First-principles data

Task: estimate the PBE0-D3(BJ)//ωB97X-D3(BJ) result for the gas-phase dissociative ionization e⁻ + Al(NMe2) → Al + NMe2⁺ (rearranged) + 2 e⁻ (remark: not checked against measurements).
Answer: reaction threshold energy from thermochemistry at 0 K 9.49 eV

Task: estimate the ωB97M-V//ωB97X-D3(BJ) result for gas-phase DEA to PH<sub>2</sub>(hmds) forming PH<sub>2</sub>⁻ + hmds (hmds: bis(trimethylsilyl)amido) (remark: not checked against measurements).
Answer: reaction threshold energy from thermochemistry at 0 K 2.21 eV

Q: What does PBE0-D3(BJ)//ωB97X-D3(BJ) give for the gas-phase ion-pair formation e⁻ + Ta(CH2SiMe3)Cl4 → Ta(CH2SiMe3)Cl3⁺ + Cl⁻ + e⁻ (remark: not checked against measurements)?
A: The reaction threshold energy from thermochemistry at 0 K is 6.75 eV.

Task: estimate the r2SCAN-D4//ωB97X-D3(BJ) result for the gas-phase dissociative electron attachment e⁻ + NbCl4(NHtBu) → NbCl3(NHtBu) + Cl⁻ (remark: not checked against measurements).
Answer: reaction threshold energy from thermochemistry at 0 K -0.42 eV